First-principles data

Crystal	Symmetry	Functional	Result
Mg₂ScPN₄	Pmn2₁, No. 31	r2SCAN + SOC	valence spin splitting 5 meV; conduction spin splitting 0.00 meV
Sc₄Hf₃O₁₂	P1̄, No. 2	r2SCAN + SOC	valence spin splitting 0.00 meV; valence spin splitting coefficient α 0.00 eV Å; conduction spin splitting 0.00 meV; conduction spin splitting coefficient α 0.00 eV Å
NaSrYBr₆	P3̄1c, No. 163	r2SCAN + SOC	valence spin splitting 0.00 meV; valence spin splitting coefficient α 0.00 eV Å; conduction spin splitting 0.00 meV; conduction spin splitting coefficient α 0.00 eV Å
C₁₅H₁₀Br₂O	P1̄, No. 2	r2SCAN + SOC	valence spin splitting 0.00 meV; valence spin splitting coefficient α 0.00 eV Å; conduction spin splitting 0.00 meV; conduction spin splitting coefficient α 0.00 eV Å
ZnHfN₂	R3̄m, No. 166	r2SCAN + SOC	valence spin splitting 0.00 meV; valence spin splitting coefficient α 0.00 eV Å; conduction spin splitting 0.00 meV; conduction spin splitting coefficient α 0.00 eV Å
C8H10O4	P21/c	r2SCAN + SOC	valence spin splitting 0.00 meV; valence spin splitting coefficient α 0.00 eV Å; conduction spin splitting 0.00 meV; conduction spin splitting coefficient α 0.00 eV Å
C₁₀H₃Br₂Cl₂IN₂	P1, No. 1	r2SCAN + SOC	valence spin splitting 47 meV; valence spin splitting coefficient α 0.20 eV Å; conduction spin splitting 2 meV
SrB₄S₇	Pmn2₁, No. 31	r2SCAN + SOC	valence spin splitting 0.00 meV; conduction spin splitting 1 meV
C₁₂H₁₈Cu₄I₄N₄	P1̄, No. 2	r2SCAN + SOC	valence spin splitting 0.00 meV; valence spin splitting coefficient α 0.00 eV Å; conduction spin splitting 0.00 meV; conduction spin splitting coefficient α 0.00 eV Å
PbGa2I6	R3	r2SCAN + SOC	valence spin splitting 0.00 meV; valence spin splitting coefficient α 0.06 eV Å; conduction spin splitting 260 meV
HfSnO4	I41/a	r2SCAN + SOC	valence spin splitting 0.00 meV; valence spin splitting coefficient α 0.00 eV Å; conduction spin splitting 0.00 meV; conduction spin splitting coefficient α 0.00 eV Å
SrZnPH	P4/nmm, No. 129	r2SCAN + SOC	valence spin splitting 0.00 meV; valence spin splitting coefficient α 0.00 eV Å; conduction spin splitting 0.00 meV; conduction spin splitting coefficient α 0.00 eV Å